DFT results

We ran DFT-r2SCAN on Fe8Ga (R-3) and found that its bulk modulus is 165 GPa. We ran DFT-r2SCAN on Ti5Sb (Cmmm) and found that its bulk modulus is 110 GPa. When Sc3NiAl3Si2 (P-62m) is calculated with DFT-r2SCAN, the bulk modulus is 114 GPa. We ran r2SCAN+rVV10 on CrB-type strontium monogermanide and found that its bulk modulus is 44 GPa. When LiHoGe (P-62m) is calculated with DFT-r2SCAN, the bulk modulus is 66 GPa. When SrIn2O4 (strontium indium oxide) (Fd-3m) is calculated with DFT-r2SCAN, the bulk modulus is 129 GPa. When Mn2Ni (Immm) is calculated with r2SCAN+rVV10, the bulk modulus is 117 GPa. We ran DFT (LDA) on L12 NdPt3 and found that its bulk modulus is 196 GPa. When NiAlGe (F-43m) is calculated with r2SCAN+rVV10, the bulk modulus is 140 GPa. We ran DFT-r2SCAN on kappa-Zr9Mo4Fe and found that its bulk modulus is 121 GPa. We ran DFT-r2SCAN on NbSn2 (Fddd) and found that its bulk modulus is 104 GPa. When CuZn2GaTe4 (I-4) is calculated with r2SCAN+rVV10, the bulk modulus is 55 GPa. We ran DFT-r2SCAN on Co7Pt3 (C2/m) and found that its bulk modulus is 212 GPa. When Ta2Ga (I4/mcm) is calculated with DFT-r2SCAN, the bulk modulus is 204 GPa. When CaAu2In (Fm-3m) is calculated with r2SCAN+rVV10, the bulk modulus is 79 GPa. When NbZn5 (P4/mmm) is calculated with DFT-r2SCAN, the bulk modulus is 117 GPa.